Simulation summary

r2SCAN meta-GGA gives triclinic Rb₅Ba₃WSb₃O₁₆ (No. 1) a density of 4.94 g/cm³, a ΔE vs. competing phases of 25 meV atom⁻¹ and an E_coh per atom of 4.69 eV per atom.
HSE06 hybrid DFT gives monoclinic ZrSnO₃ (No. 14) a computed Eg^SOC of 3.00 eV and a ΔE vs. competing phases of 53 meV atom⁻¹.
r²SCAN+D4 predicts that triclinic Li₃Cu(C₅H₄O₃N₂)(C₆H₄O₃N)₂(C₇H₄O₃)·4H₂O (No. 1) has a density of 1.75 g/cm³ and a ΔE vs. competing phases of 180 meV atom⁻¹.
HSE06 hybrid DFT predicts that rhombohedral BiMg₂AlO₆ (No. 146) has a computed minimum direct band gap of 3.55 eV, a density of 5.93 g/cm³ and a ΔE vs. competing phases of 44 meV atom⁻¹.
r2SCAN meta-GGA gives monoclinic MgBeAl₂Si₂N₆ (No. 4) a density of 3.20 g/cm³, a ΔE vs. competing phases of 52 meV atom⁻¹ and an E_coh per atom of 5.64 eV per atom.
HSE06 hybrid DFT gives cubic Rb₃BiO₃ (No. 198) a computed minimum direct band gap of 4.25 eV, a computed Eg^SOC of 4.17 eV, a density of 4.87 g/cm³ and a ΔE vs. competing phases of -101 meV atom⁻¹.
r2SCAN meta-GGA predicts that monoclinic Mo₃₆N₁₉ (No. 8) has an incompressibility of 321 GPa.
r²SCAN+U predicts that tetragonal Fe₁₃O₂₀ (No. 88) has a largest local moment of 3.85 μ_B, a spontaneous magnetization of 0.45 T, an abs(P(EF)) of 100 % and an energy of the lowest non-ferromagnetic order relative to the ferromagnetic state of -268.1 meV per magnetic atom.